First-principles data

r2SCAN+rVV10 predicts that a free-standing (011) slab of nonpolar orthorhombic (Pbcn) Hf$_{0.5}$Zr$_{0.5}$O$_{2}$ with 12 cation layers (indexed on a 4.9 × 5.7 × 5.2 Å cell, Hf and Zr in alternate planes, bare) (remark: not checked against measurements) has a mean bond length in cation layer 7 (counted from the face with the higher vacuum level) of 2.090 Å, a mean bond length in cation layer 8 (counted from the face with the higher vacuum level) of 2.086 Å, a mean bond length in cation layer 9 (counted from the face with the higher vacuum level) of 2.087 Å, a mean bond length in cation layer 10 (counted from the face with the higher vacuum level) of 2.095 Å, a mean bond length in cation layer 11 (counted from the face with the higher vacuum level) of 2.070 Å and a mean bond length in cation layer 12 (counted from the face with the higher vacuum level) of 2.023 Å.